Calculations on cubic ZrCo2Al (Fm-3m, no. 225) with r2SCAN meta-GGA yield an elastic Debye temperature of 498.7 K.
With optB88-vdW, we obtain for triclinic C6H10Cl4N4Pt (P-1, no. 2) a calculated band gap of 2.2 eV.
With HISS, we obtain for tetragonal Na2SiMoN4 (I-4, no. 82) (+4.5% equibiaxial strain in (001)) a calculated smallest direct gap of 4.101 eV.
Calculations on TiW2CrN4 (P3m1) (P3m1 order with 4% unlike pairs) with r2SCAN meta-GGA yield a density of 10.95 g/cm³, a mean distance to the nearest neighbour of 2.114 Å, a lattice constant a of 2.870 Å and a lattice constant c of 22.27 Å.
With DFT (PBEsol), we obtain for La2NiSb (Pnma) a volume of 27 Å³ per atom.
Calculations on LuInSn2 (P4/nmm) with DFT (PBEsol) yield a bulk modulus of 65 GPa.
Calculations on tetragonal Rh2CoGe (I4/mmm, no. 139) (using the Rh2CoPb cell parameters) with r2SCAN meta-GGA (remark: doubtful: it relaxed to a cell whose proportions differ from the given one's by over 8%) yield a net magnetic moment of 0.6 μB per atom.
Calculations on rhombohedral In3Te2 (R-3m, no. 166) (under 1 GPa) with DFT (PBEsol) yield a density of states within about 0.2 eV of the Fermi level of 0.329 states/eV per atom.